crystal; symmetry; case; theory; remark; result
Ta₂N; #162; Na replacing Ta (Na_Ta); r2SCAN meta-GGA; not checked against measurements; defect formation energy of dissolved Na, chemical potentials fixed by bulk Na and bulk Ta 2.32 eV
added Na atom in a-HfO₂; -; +1 charge state, Fermi level at the middle of the gap, averaged over supercells using the most stable site in each; HSE06 on r²SCAN geometries; "not checked against measurements; a learned potential made the glass; the glass settled further in some cells"; solution energy relative to a free sodium atom -2.61 eV